TiN(111), with a full layer of O in the places of the next N, and H on one O in three, reaction O-H* + RuCpEt(CO)2 → O-RuEt(CO)2* + CpH (RuCpEt(CO)2 = dicarbonyl(cyclopentadienyl)(ethyl)ruthenium), 0.93 nm² cell | r2SCAN+rVV10 (remark: not checked against measurements) | reaction energy (from the separated reactants to the separated products) -0.05 eV
Si0.5Ge0.5(100)-(2×1), with one H on each dimer atom, etch step (*Ge)2(*SiH)GeH + F(g) → (*Ge)2(*SiH)Ge• + HF(g) (F• taking H), 1.22 nm² cell | r2SCAN+rVV10 (remark: not checked against measurements; one random arrangement of the alloy) | reaction energy (from the separated reactants to the separated products) -2.80 eV | reaction energy (from the separated reactants to the adsorbed products, before desorption) -3.05 eV | desorption energy of the gaseous product 0.25 eV
conversion of adsorbed CH3CH2C(O)CHCHCCH and adsorbed oxygen into adsorbed CH3CHC(O)CHCHCCH and adsorbed OH on Mo(110) | rev-vdW-DF2 (remark: not checked against measurements) | reaction energy (each species adsorbed separately) 0.75 eV
a-Zr2Al2O7, reaction Al-O + HF → Al-F + H-O of one molecule with one Al-O bond, attack on Al with 5 O ligands, at one bond of length 1.84 Å selected for a low TS, leaving O attached to 2 Al and 1 Zr at 99° and 106° relative to the bond | r2SCAN on r2SCAN+rVV10 geometries (remark: the same calculation in r2SCAN+rVV10 missed its lab check on reaction energies; a learned potential made the glass; other bonds change too; the search is unsure in glasses with a metal; the molecule falls apart with no barrier; the attacked bond doesn't fully break) | reaction energy (from the free gas and the empty glass, negative if favourable) -1.08 eV